gas-phase reaction MoCl5 + Si(OH)(NH2)3 → Mo(OSi(NH2)3)Cl4 + HCl, second reactant: a molecular model of a silanol on nitride; surface modeled: silicon nitride
functional: ωB97M-V//ωB97X-D3(BJ)
remark: not checked against measurements; the new group bends back onto the metal, which a surface may not allow
reaction enthalpy at 298 K: -100.2 kJ/mol
Gibbs energy of reaction at 100 °C and 1 bar: -79.2 kJ/mol
Gibbs energy of reaction at 200 °C and 1 bar: -73.1 kJ/mol
Gibbs energy of reaction at 300 °C and 1 bar: -67.0 kJ/mol
Gibbs energy of reaction at 400 °C and 1 bar: -60.8 kJ/mol

gas-phase conversion of Sc(CH3O)2Br to Sc(CH3O)3 via protonolysis by CH3OH with release of HBr
functional: PBE0-D3(BJ)//ωB97X-D3(BJ)
remark: the same calculation in ωB97M-V missed its lab check on transition metals' reaction enthalpies
reaction enthalpy at 298 K: 52.5 kJ/mol

the gas-phase ligand exchange W(CH3)2F4 + Al(CH3)3 → W(CH3)3F3 + Al(CH3)2F
functional: ωB97M-V//ωB97X-D3(BJ)
remark: not checked against measurements
reaction enthalpy at 298 K: -50.2 kJ/mol
Gibbs energy of reaction at 100 °C and 1 bar: -52.0 kJ/mol
Gibbs energy of reaction at 200 °C and 1 bar: -52.9 kJ/mol
Gibbs energy of reaction at 300 °C and 1 bar: -53.8 kJ/mol
Gibbs energy of reaction at 400 °C and 1 bar: -54.8 kJ/mol

gas-phase conversion of HfI4 to Hf(OOH)I3 via protonolysis by H2O2 with release of HI
functional: PBE0-D3(BJ)//ωB97X-D3(BJ)
remark: the same calculation in ωB97M-V missed its lab check on transition metals' reaction enthalpies
reaction enthalpy at 298 K: -5.1 kJ/mol